{"formula": "monoclinic TiPtTe4", "sg": "P2/m, No. 10", "case": "pressurized to 4 GPa", "xc": "r2SCAN+rVV10", "density of states within about 0.2 eV of the Fermi level [states/eV per atom]": 0.525}
{"formula": "KCoBr3", "sg": "P63/mmc", "case": "no spin", "xc": "r2SCAN", "volume [Å³ per atom]": 26.5}
{"formula": "orthorhombic V4Pd", "sg": "Fmmm, No. 69", "case": "pressurized to 12 GPa", "xc": "r2SCAN+rVV10", "volume [Å³ per atom]": 12.8}
{"formula": "KTaO3", "sg": "Pm-3m", "case": "started as P4mm", "xc": "HSE06", "calculated band gap [eV]": 3.47, "lab value": "band gap = 3.5 eV (perovskite, approximate)"}
{"formula": "orthorhombic CsMg3ZnPAs2", "sg": "Pmm2, No. 25", "case": "-1.5% (010) biaxial strain", "xc": "PBEsol", "electron effective mass [electron masses]": 0.30}
{"formula": "monoclinic Mn2Fe2Co3", "sg": "Cm, No. 8", "xc": "MEAM (force field)", "volume [Å³ per atom]": 11.6}
{"formula": "tetragonal CsRb2AsO4", "sg": "I-42m, No. 121", "case": "fixed CsK2AsO4 cell", "xc": "HSE06", "calculated band gap [eV]": 5.33}
{"formula": "Co3Ni3GeSi5", "sg": "Pmm2", "case": "-0.5% biaxial strain in the (001) plane", "xc": "PBEsol", "longest distance from Ge to its first shell of neighbours [Å]": 2.849, "strain normal to the (001) plane [%]": 0.313}
{"formula": "trigonal Sc3As2S", "sg": "P-3m1, No. 164", "xc": "PBEsol", "calculated band gap [eV]": 0.00}
{"formula": "hexagonal PdNi5", "sg": "P-62m, No. 189", "case": "fixed MnNi5 cell", "xc": "PBEsol", "magnetic moment [μB per atom]": 0.59}
{"formula": "monoclinic CdTiSi2O7", "sg": "C2, No. 5", "xc": "v2-sregTM", "hole mass (harmonic mean over directions) [m_e]": 2.563, "median energy of the optical transitions [eV]": 8.232}
{"formula": "Si9C7", "sg": "P3m1", "xc": "HSE06", "remark": "doubtful: it includes the strain energy of another functional's geometry", "formation energy [eV per atom]": 0.54}